[rev-vdW-DF2] the reaction Ni(CO)3* → Ni(CO)2* + CO* on Ni/Si-terminated NiSi(111): nickel-carbon distance in the activated complex (bond being broken) = 2.20 angstrom, absolute value of the transition-state imaginary frequency, frozen slab = 61 cm-1, net Bader charge of the adsorbate at the transition state = -0.80 e, zero-point energy contribution to the forward activation barrier = -0.01 eV